Simulation summary

Ca2MnGaO5 in Cm, #8, O-site P (next to 1 Ga), 1/20 substitution by DFT-HSE06 (remark: doubtful: it includes the strain energy of another functional's geometry) → substitution energy 5.8 eV